Calculated properties

Calculations on C15 YbPt2 with revTPSS yield a density of states N(E) averaged over approximately E_F ± 0.4 eV of 0.595 states/eV per atom.
With r²SCAN+rVV10, we obtain for an iron atom occupying a nickel lattice site in Rh2PtNi in P4/mmm (substituted fraction x = 1/8) a density of states N(E) averaged over approximately E_F ± 0.4 eV of 1.101 states/eV per atom, a near-E_F spin polarization of -30.72 %, a net spin magnetization integrated over the cell of 19.71 μ_B and a maximum site-projected spin moment of 3.392 μ_B.